Computed values

CaSiN2 (space group I-42d) (no spin) was studied in DFT (r2SCAN), where its mass per unit volume equals 3.33 g/cc and its cohesive energy E$_{c}$ equals 5.51 eV per atom.
In$_{2}$BiTe (space group P-3m1) was studied in DFT (r2SCAN), where its mass per unit volume equals 6.14 g/cc, its energy relative to competing phases equals 55 meV/atom, its cohesive energy E$_{c}$ equals 2.57 eV per atom and its Fermi-level density of states equals 0.02 per eV per atom.
Zr5CuBi3 (space group P63/mcm) was studied in DFT-PBEsol, where its mass per unit volume equals 9.95 g/cc, its energy relative to competing phases equals -73 meV/atom and its Fermi-level density of states equals 0.53 per eV per atom.
Dy2Ho2Ir3 (space group I213) was studied in DFT (r2SCAN), where its mass per unit volume equals 13.36 g/cc, its energy relative to competing phases equals 86 meV/atom and its Fermi-level density of states equals 0.43 per eV per atom.
PbGe$_{3}$Se$_{4}$ (space group Pmn2$_{1}$) was studied in r²SCAN+rVV10, where its mass per unit volume equals 6.16 g/cc and its cohesive energy E$_{c}$ equals 3.58 eV per atom.
HfSnO$_{4}$ (space group Cmmm) was studied in r²SCAN+rVV10, where its mass per unit volume equals 8.15 g/cc, its energy relative to competing phases equals 33 meV/atom and its cohesive energy E$_{c}$ equals 6.47 eV per atom.
Within DFT (r2SCAN), LuMnSn$_{2}$ (space group P2$_{1}$/m) is found to have a mass per unit volume of 8.33 g/cc, an energy relative to competing phases of 195 meV/atom, a cohesive energy E$_{c}$ of 3.74 eV per atom and a Fermi-level density of states of 0.54 per eV per atom.
AgSe$_{2}$ (space group Pa-3) was studied in DFT (r2SCAN), where its mass per unit volume equals 6.37 g/cc, its energy relative to competing phases equals -22 meV/atom, its cohesive energy E$_{c}$ equals 2.73 eV per atom and its Fermi-level density of states equals 0.50 per eV per atom.
Within r²SCAN+rVV10, Ba$_{3}$Au$_{3}$Zn (space group Cmcm) is found to have a mass per unit volume of 8.50 g/cc, an energy relative to competing phases of 47 meV/atom, a cohesive energy E$_{c}$ of 3.45 eV per atom and a Fermi-level density of states of 0.57 per eV per atom.
Sm$_{16}$Zn$_{7}$AlSb$_{32}$ (space group I-42m) was studied in r²SCAN+rVV10, where its mass per unit volume equals 7.51 g/cc, its energy relative to competing phases equals 4 meV/atom and its Fermi-level density of states equals 0.30 per eV per atom.
24R-SiC was studied in r²SCAN+rVV10, where its mass per unit volume equals 3.23 g/cc, its energy relative to competing phases equals -318 meV/atom and its cohesive energy E$_{c}$ equals 6.59 eV per atom. Experiment gives SiC (2H, P63mc) a density of 3.214 g/cm³ (293 K). Experiment gives SiC (β (cubic), F-43m) a cohesive energy of 6.34 eV per atom.
NaV$_{11}$Ga$_{8}$C$_{4}$ (space group C2) (non-spin-polarized) was studied in DFT (r2SCAN), where its mass per unit volume equals 6.68 g/cc, its cohesive energy E$_{c}$ equals 4.72 eV per atom and its Fermi-level density of states equals 0.536 per eV per atom.
Within DFT (r2SCAN), Ca3Mg7Ag4 (space group C2/m) is found to have a mass per unit volume of 3.61 g/cc, an energy relative to competing phases of 18 meV/atom, a cohesive energy E$_{c}$ of 2.32 eV per atom and a Fermi-level density of states of 0.47 per eV per atom.
Within r²SCAN+rVV10, Pd$_{7}$Se$_{4}$ (space group P2$_{1}$2$_{1}$2) is found to have a mass per unit volume of 9.27 g/cc, an energy relative to competing phases of -8 meV/atom, a cohesive energy E$_{c}$ of 4.12 eV per atom and a Fermi-level density of states of 0.44 per eV per atom. As measured, it has a density of 9.39 g/cm³ (annealed at 405 C).
Within DFT (r2SCAN), AlMo$_{4}$Se$_{8}$ (space group F-43m) is found to have a mass per unit volume of 6.43 g/cc, an energy relative to competing phases of 8 meV/atom and a cohesive energy E$_{c}$ of 4.31 eV per atom.
Li$_{2}$Mg$_{4}$Zn$_{3}$ (space group P-3m1) was studied in DFT (r2SCAN), where its mass per unit volume equals 3.32 g/cc, its energy relative to competing phases equals 29 meV/atom, its cohesive energy E$_{c}$ equals 1.73 eV per atom and its Fermi-level density of states equals 0.21 per eV per atom.
YCu$_{9}$Sn$_{2}$ (space group P4/mbm) was studied in DFT (r2SCAN), where its mass per unit volume equals 8.59 g/cc, its energy relative to competing phases equals 19 meV/atom, its cohesive energy E$_{c}$ equals 3.96 eV per atom and its Fermi-level density of states equals 0.21 per eV per atom.
Within DFT (r2SCAN), Mn$_{5}$Co$_{3}$ (space group Cmmm) is found to have a mass per unit volume of 7.66 g/cc, an energy relative to competing phases of 53 meV/atom, a cohesive energy E$_{c}$ of 3.95 eV per atom and a Fermi-level density of states of 0.25 per eV per atom.
Within DFT (r2SCAN), LaPd4Au2 (space group I4/mmm) is found to have a mass per unit volume of 12.45 g/cc, an energy relative to competing phases of 20 meV/atom, a cohesive energy E$_{c}$ of 4.44 eV per atom and a Fermi-level density of states of 0.37 per eV per atom.
Bi$_{7}$HfSb$_{24}$S$_{48}$ (space group Cm) was studied in r²SCAN+rVV10, where its mass per unit volume equals 5.13 g/cc, its energy relative to competing phases equals 33 meV/atom, its cohesive energy E$_{c}$ equals 3.36 eV per atom and its Fermi-level density of states equals 0.06 per eV per atom.
Within r²SCAN+U+rVV10, MnCrSeO$_{6}$ (space group P2$_{1}$2$_{1}$2) is found to have a mass per unit volume of 4.24 g/cc and an energy relative to competing phases of 148 meV/atom.
Within r²SCAN+rVV10, 1T-TiS$_{2}$ is found to have a mass per unit volume of 3.21 g/cc, an energy relative to competing phases of -28 meV/atom and a cohesive energy E$_{c}$ of 5.20 eV per atom. In the lab, it shows a density of 3.22 g/cm³ (293 K) and a cohesive energy of 4.94 eV per atom (heats of formation).
W$_{5}$SiB$_{18}$ (space group P3m1) was studied in DFT (r2SCAN), where its mass per unit volume equals 8.72 g/cc, its energy relative to competing phases equals 131 meV/atom, its cohesive energy E$_{c}$ equals 6.63 eV per atom and its Fermi-level density of states equals 0.09 per eV per atom.
Within r²SCAN+rVV10, Hf$_{5}$CuSb$_{3}$ (space group P6$_{3}$/mcm) is found to have a mass per unit volume of 12.29 g/cc, an energy relative to competing phases of -28 meV/atom, a cohesive energy E$_{c}$ of 5.68 eV per atom and a Fermi-level density of states of 0.41 per eV per atom.
Within r²SCAN+rVV10, CaB$_{2}$N$_{2}$H$_{10}$ (space group C2) is found to have a mass per unit volume of 1.38 g/cc, an energy relative to competing phases of 37 meV/atom and a cohesive energy E$_{c}$ of 3.68 eV per atom.
AgAl$_{3}$As$_{2}$Te$_{2}$ (space group C2) was studied in r²SCAN+rVV10, where its mass per unit volume equals 4.70 g/cc, its energy relative to competing phases equals 81 meV/atom and its cohesive energy E$_{c}$ equals 3.61 eV per atom.
Within DFT (r2SCAN), TmPtGa (space group Pnma) is found to have a mass per unit volume of 12.81 g/cc, an energy relative to competing phases of -70 meV/atom and a Fermi-level density of states of 0.45 per eV per atom.
Co21Al2B6 (space group Fm-3m) was studied in DFT (r2SCAN), where its mass per unit volume equals 8.04 g/cc, its energy relative to competing phases equals 32 meV/atom, its cohesive energy E$_{c}$ equals 5.11 eV per atom and its Fermi-level density of states equals 0.84 per eV per atom.
La$_{4}$Mg$_{3}$Ir$_{2}$ (space group P2/m) was studied in DFT (r2SCAN), where its mass per unit volume equals 6.68 g/cc, its energy relative to competing phases equals 36 meV/atom, its cohesive energy E$_{c}$ equals 4.37 eV per atom and its Fermi-level density of states equals 0.64 per eV per atom.
Within DFT (r2SCAN), La$_{2}$ZnSb$_{4}$ (space group P-4m2) is found to have a mass per unit volume of 6.82 g/cc, an energy relative to competing phases of -24 meV/atom, a cohesive energy E$_{c}$ of 3.73 eV per atom and a Fermi-level density of states of 0.39 per eV per atom.
Within DFT (r2SCAN), SrCu4As2 (space group R-3m) is found to have a mass per unit volume of 6.93 g/cc, an energy relative to competing phases of 28 meV/atom, a cohesive energy E$_{c}$ of 3.71 eV per atom and a Fermi-level density of states of 0.21 per eV per atom.
Within DFT (r2SCAN), NaIrGe (space group P4/nmm) is found to have a mass per unit volume of 8.17 g/cc, an energy relative to competing phases of -81 meV/atom, a cohesive energy E$_{c}$ of 4.45 eV per atom and a Fermi-level density of states of 0.15 per eV per atom.